Computed values

CoNi5PdSb [I212121]
functional: DFT (r2SCAN)
density: 9.797 g/cc
average nearest-neighbor distance: 2.479 Å
lattice parameter a: 5.194 Å
b-axis length: 5.226 Å
unit cell dimension c: 14.50 Å
average distance between Ni and its 12 nearest neighbours: 2.589 Å